## FeVO4 [Cmcm, No. 63]
r2SCAN+U results
shear modulus: 57 GPa
Young's modulus: 143 GPa

## NiMnAl2O6 [R3, No. 146]
r2SCAN+U results
shear modulus: 136 GPa
Young's modulus: 342 GPa

## Zn3V2O8 [Cmce]
r²SCAN results
shear modulus: 52 GPa
Young's modulus: 138 GPa

## Hf2TiSnC2 [P63/mmc, No. 194]
r²SCAN results
shear modulus: 117 GPa
Young's modulus: 284 GPa

## Cs2TlSc(BO3)2 [P21]
r²SCAN results
shear modulus: 5 GPa
Young's modulus: 15 GPa

## AgCu4Ta3O12 [P-1, No. 2]
r2SCAN+U results
shear modulus: 86 GPa
Young's modulus: 226 GPa

## CdZnGeSiAs4 [I-4]
r²SCAN results
shear modulus: 39 GPa
Young's modulus: 98 GPa

## AlBO3 [C2/c, No. 15]
r²SCAN results
shear modulus: 191 GPa
Young's modulus: 461 GPa